Calculated properties

Al6Ga2Rh [P-62m] by mBEEF -> density of states N(E) averaged over approximately EF ± 0.2 eV 0.276 states/eV per atom